{"formula": "Na2Ag2ThS4", "sg": "#12", "xc": "PBEsol", "bulk elastic modulus [GPa]": 37}